formula  space group  case  method  remark  result
orthorhombic Mn$_{3}$Zn$_{11}$  Immm  under biaxial strain of -2% in the (001) plane  r²SCAN  -  net magnetization 0.7 Bohr magnetons per atom
triclinic C$_{31}$H$_{16}$Br$_{2}$N$_{9}$  P$\bar{1}$  under an applied pressure of 3 GPa  PET-OMAD-S+D3(BJ) (machine-learned potential)  -  lowest zone-centre optic mode frequency (negative when imaginary) 31.72 cm-1
orthorhombic Ta$_{5}$TiGa$_{2}$C$_{2}$  Amm2  -  MACE-MPA-0 (machine-learned potential)  -  ΔE$_{f}$ -0.5 eV/atom
monoclinic Ge$_{2}$H$_{7}$NS  Cc  -  G0W0+BSE  -  binding energy E$_{bind}$ of the lowest momentum-direct exciton 0.624 eV; energy of the first bright exciton 4.544 eV; real part of the complex refractive index at 589 nm with excitonic effects 1.953
orthorhombic CoNiSi$_{2}$  Pmc2$_{1}$  under biaxial strain of -1% in the (001) plane  r²SCAN  -  distance from Si to its farthest first-shell neighbor 2.584 Å; perpendicular strain ε$_{⊥}$ along the (001) normal 0.800 %
tetragonal Bi$_{2}$FeScO$_{6}$  P4/mmm  -  SCAN  -  near-E$_{F}$ spin polarization -82.51 %
orthorhombic Sr$_{4}$Zr$_{4}$O$_{11}$  Amm2  -  r²SCAN  -  optical reflectivity at a wavelength of 589 nm 13.71 %; RI at 589 nm 2.119; absorption index k at 589 nm 0.309; RI at 193 nm 2.259; absorption index k at 193 nm 1.139
rhombohedral Hg$_{3}$Be$_{2}$Se$_{3}$Te$_{2}$  R3m  under an applied pressure of 4 GPa  r²SCAN  -  calculated density 8.374 g cm⁻³; average nearest-neighbor distance 2.606 Å; average distance from the Hg site to its 6 nearest neighbors 2.925 Å
tetragonal PtRhNiAl$_{3}$  P4mm  uniaxial strain ε = -1.2% along [110]  r²SCAN  -  atomic volume 13 Å^3/atom
B4BiAsSb2  Amm2  -0.8% biaxial strain in the (001) plane  HSE06  -  lattice constant a 3.631 Å; b-axis lattice constant 7.269 Å; c 10.40 Å; calculated density 6.907 g cm⁻³; average nearest-neighbor distance 2.168 Å; shortest As–X distance (X in the first shell) 2.106 Å
monoclinic MgHg$_{2}$ZnSe$_{4}$  C2  -  HSE06  -  theoretical band gap 1.4 eV
orthorhombic BaSrRhH$_{5}$  Imm2  uniaxial strain ε = +1.2% along [100]  HSE06  doubtful: the k-points may have missed a band edge, or a crossing of bands  theoretical minimum direct energy gap 1.303 eV
Ga3AlPSb3  Pmm2  -  r²SCAN  -  lattice constant a 4.220 Å; b-axis lattice constant 4.228 Å; c 11.93 Å; calculated density 4.936 g cm⁻³; average nearest-neighbor distance 2.563 Å
monoclinic BaPb$_{2}$Ag$_{3}$O$_{6}$  C2/m  -  HSE06  -  theoretical band gap 0.0 eV
Pb6CdS7  I4/mmm  +1% biaxial strain in the (001) plane, other dimensions held  HSE06  -  theoretical band gap 1.3 eV
orthorhombic BaPdRhGe$_{2}$  F222  ordered, space group F222  r²SCAN  -  calculated density 7.423 g cm⁻³; average nearest-neighbor distance 2.643 Å; lattice constant a 6.299 Å; b-axis lattice constant 11.93 Å; c 17.57 Å